Simulation summary

We ran r²SCAN+rVV10 on Hf7Ta7O12H10 [P-4m2] and found that its formation energy per atom is -1.99 eV atom⁻¹.